{"compound": "F on O's site in amorphous InGaZnO4", "system": "at an O site originally bonded to Ga at 1.83 Å, Ga at 1.85 Å, Zn at 1.96 Å, Fermi level at the conduction band minimum, against ½F2 and ½O2", "method": "DD-PBE0", "remark": "a learned potential made the glass; not checked against measurements; one site in one model; includes a lasting rearrangement of the glass", "formation energy (charge +1) [eV]": 0.15}
{"compound": "an extra Ge atom in phosphosilicate glass with one P to eight Si", "system": "charge 0, mean over cells' lowest sites", "method": "r²SCAN", "remark": "the glass is a bond-switching model", "Bader charge of Ge [e]": 1.41, "net spin moment [μB]": 0.0}